Computed values

According to r2SCAN, OsSi2AsP3 (space group Cmc21) has a formation energy of -0.32 eV atom⁻¹.